First-principles data

## Ca2LaNbO6 (R3)
DFT-r2SCAN results
band-gap shift per unit pressure: 7.2 meV/GPa
calculated band-gap deformation potential dE_g/d ln V: -0.86 eV
calculated dE_g^dir/d ln V: -1.29 eV
bulk modulus B: 119 GPa

## ordered ScAs0.25P0.75 (Cmmm)
DFT-r2SCAN results
interband imaginary permittivity ε″ at 0.5 eV: 2.9
interband imaginary permittivity ε″ at 0.75 eV: 0.57
interband imaginary permittivity ε″ at 1 eV: 4.2
interband imaginary permittivity ε″ at 1.25 eV: 16
interband imaginary permittivity ε″ at 1.5 eV: 16
interband imaginary permittivity ε″ at 2 eV: 14

## CaSn2S4 (Ama2)
r2SCAN+rVV10 shifted to the HSE06 gap results
long-wavelength refractive index: 2.80
high-frequency dielectric constant ε∞: 7.86
n(589 nm): 3.27
Δn (long-wavelength limit): 0.209
birefringence Δn at 589 nm: 0.370
absorption threshold for vertical transitions at α = 1 μm⁻¹: 2.36 eV

## NiTcI6 (P-31m)
DFT-HSE06 results
calculated band gap Eg: 1.6 eV